Simulation summary

| Crystal | Space group | Functional | Isotropic shear modulus μ (Hill approximation) [GPa] | Aggregate Young's modulus Y (VRH) [GPa] | Elastic modulus C$_{11}$ [GPa] | Elastic modulus C$_{12}$ [GPa] | Elastic modulus C$_{13}$ [GPa] | Elastic modulus C$_{33}$ [GPa] |
|---|---|---|---|---|---|---|---|---|
| BaSn$_2$Te$_3$ | #164 | MACE-MPA-0 (machine-learned potential) | 18.44 | 46.78 | 57.79 | 18.49 | 25.56 | 48.40 |
| In$_2$Ga$_2$PSb$_3$ | #156 | PET-MAD-S 1.6 (machine-learned potential) | 26.62 | 67.69 | 86.26 | 32.96 | 24.74 | 108.1 |